First-principles data

With r2SCAN with HSE06 band edges, we obtain for a N-for-O substitution (NO) in beta-Cs₂SO₄ (Wyckoff position 4c at (0.2, 0.25, 0.45)) a (0/+) CTL above the VBM of 1.30 eV, a donor ionization energy (0/+) of 5.72 eV, an acceptor ionization energy (−/0) of 3.25 eV and a (−/0) CTL below the CBM of 3.77 eV.
Calculations on a Sm-for-Zn substitution (SmZn) in BeZnGe₂As₄ [I-42m] with r2SCAN with HSE06 band edges (remark: 4f levels left out) yield a (0/+) CTL above the VBM of 0.45 eV and a donor ionization energy (0/+) of 0.01 eV.
Calculations on the H–As complex (Hᵢ–As(Si)) in quartz (SiO₂) [P3₂21] with PBE0 (remark: As_Si–H_i(+2) is lower with its parts further apart) yield a (0/2+) CTL above the VBM of 2.44 eV.
Calculations on Ca on Zr's site next to Mg on Zr's site in monoclinic ZrO2 [P21/c] with PBE0 (remark: the host may rearrange around Ca_Zr–Mg_Zr(-1); the host may rearrange around Ca_Zr–Mg_Zr(-2)) yield a (2−/−) CTL above the VBM of 1.70 eV.
Calculations on O on N's site in BeCN2 [I-4m2] with DD-RSH-CAM yield a (−/+) CTL above the VBM of 3.02 eV, a (−/+) CTL below the CBM of 3.44 eV, a (2−/−) CTL above the VBM of 5.43 eV, a (2−/−) CTL below the CBM of 1.03 eV, a (3−/2−) CTL above the VBM of 5.78 eV and a (3−/2−) CTL below the CBM of 0.69 eV.
Calculations on a Be-for-B substitution (BeB) in Cu₂AlBS₄ [I-4] with r2SCAN with HSE06 band edges (remark: further charges may be stable) yield an acceptor ionization energy (−/0) of 0.88 eV and a (−/0) CTL below the CBM of 2.12 eV.
With DD-RSH-CAM, we obtain for a Mg vacancy defect (VMg) in ordered MgTe₀.₂₅Se₀.₅S₀.₂₅ [P-4m2] (2g (0, 0.5, 0.15)) a (2−/−) CTL above the VBM of 2.12 eV and a (2−/−) CTL below the CBM of 1.52 eV.
Calculations on the H–Ta complex (Hᵢ–Ta(Hf)) in ordered Hf₀.₅Zr₀.₅O₂ [Pc] (long-range-ordered alloy) with r2SCAN (remark: some electrons of Ta_Hf–H_i(-3) may be the host's own; some electrons of Ta_Hf–H_i(-5) may be the host's own; Ta_Hf–H_i(-5) may not be converged) yield a (5−/3−) CTL above the VBM of 4.62 eV.
Calculations on a Li-for-Zn substitution (LiZn) in SrZn₂Sb₂ [P-3m1] with r2SCAN+rVV10 with HSE06 band edges yield an acceptor ionization energy (−/0) of 0.01 eV and a (−/0) CTL below the CBM of 0.36 eV.
Calculations on a Ga vacancy defect (VGa) in CuMg₂GaSe₄ [I-42m] with HSE06 (remark: further charges may be stable) yield a (3−/2−) CTL above the VBM of 1.72 eV and a (3−/2−) CTL below the CBM of 0.49 eV.
Calculations on a Li-for-Zn substitution (LiZn) in ZnGa₂S₄ [P-42m] with DD-RSH-CAM (remark: further charges may be stable) yield an acceptor ionization energy (−/0) of 0.86 eV and a (−/0) CTL below the CBM of 2.89 eV.
With HSE06, we obtain for the vacancy–Nb complex (VO–NbTi) in anatase TiO₂ (remark: at or just beyond a band edge in HSE06) a (2+/3+) CTL above the VBM of 3.69 eV and a (2+/3+) CTL below the CBM of -0.04 eV.
Calculations on an O vacancy defect (VO) in Ruddlesden–Popper Ba₃Zr₂O₇ (Wyck. 2b, frac. coords. 0 0 0.5) with r2SCAN with HSE06 band edges (remark: further charges may be stable) yield a (+/2+) CTL above the VBM of 3.47 eV, a (+/2+) CTL below the CBM of 1.21 eV, a (0/+) CTL above the VBM of 4.40 eV and a donor ionization energy (0/+) of 0.29 eV.
Calculations on an As-for-Se substitution (AsSe) in Rb₄Th₂(P₂Se₆)₃ [P-1] (Wyck. 2i, x/a = 0.11, y/b = 0.27, z/c = 0.83) with r2SCAN+rVV10 with HSE06 band edges yield a (0/+) CTL above the VBM of 0.83 eV, a donor ionization energy (0/+) of 1.51 eV, an acceptor ionization energy (−/0) of 1.02 eV and a (−/0) CTL below the CBM of 1.32 eV.
With r2SCAN with HSE06 band edges, we obtain for an As-for-Al substitution (AsAl) in α-Al₂O₃ [R-3c] a (4−/2−) CTL above the VBM of 7.75 eV and a (4−/2−) CTL below the CBM of 0.34 eV.
With r2SCAN with HSE06 band edges, we obtain for a Sr-for-In substitution (SrIn) in ZnInGaO₄ [R3m] (remark: further charges may be stable) an acceptor ionization energy (−/0) of 0.70 eV and a (−/0) CTL below the CBM of 2.31 eV.
Calculations on a N-for-O substitution (NO) in Ca₆HfO₈ [Fm-3m] (24e site (0.22, 0, 0)) with HSE06 yield an acceptor ionization energy (−/0) of 2.42 eV and a (−/0) CTL below the CBM of 3.43 eV.
Calculations on the Zr–Ge complex (ZrY–GeY) in C-type Y₂O₃ with HSE06 yield a (0/2+) CTL above the VBM of 3.30 eV, a (0/2+) CTL below the CBM of 2.35 eV, an acceptor ionization energy (−/0) of 4.82 eV, a (−/0) CTL below the CBM of 0.84 eV, a (2−/−) CTL above the VBM of 5.08 eV and a (2−/−) CTL below the CBM of 0.58 eV.
Calculations on a Sc vacancy defect (VSc) in Sc₂S₃ [C2/m] (2d position, fractional coordinates 0, 0.5, 0.5) with r2SCAN with HSE06 band edges yield a (−/+) CTL above the VBM of 0.68 eV, a (−/+) CTL below the CBM of 1.24 eV, a (3−/−) CTL above the VBM of 0.70 eV and a (3−/−) CTL below the CBM of 1.21 eV.
With r2SCAN with HSE06 band edges, we obtain for a Zn vacancy defect (VZn) in ordered ZnGeAs₀.₅P₁.₅ [C2] (remark: further charges may be stable) a (2−/0) CTL above the VBM of 0.41 eV and a (2−/0) CTL below the CBM of 1.39 eV.
Calculations on a Mg-for-Ga substitution (MgGa) in HgGa₄Sb₄Te [R3m] (3a site at (0, 0, 0.2)) with HSE06 yield an acceptor ionization energy (−/0) of 0.02 eV and a (−/0) CTL below the CBM of 0.55 eV.
With DD-RSH-CAM, we obtain for an Al-for-Zn substitution (AlZn) in kesterite Ag₂ZnGeS₄ [I-4] (remark: further charges may be stable) a (0/+) CTL above the VBM of 2.65 eV and a donor ionization energy (0/+) of 0.03 eV.
With HSE06, we obtain for Sn on Bi's site in Bi6HfO8(PO4)2 [C2] (site 4c at 0.01 0 0.35) (remark: further charges may be stable) a (−/+) CTL above the VBM of 2.06 eV and a (−/+) CTL below the CBM of 2.05 eV.
Calculations on the H interstitial (Hᵢ) in ordered CuIn₀.₅Al₀.₅Se₂ [I-4] with r2SCAN with HSE06 band edges yield a (−/+) CTL above the VBM of 0.98 eV and a (−/+) CTL below the CBM of 0.49 eV.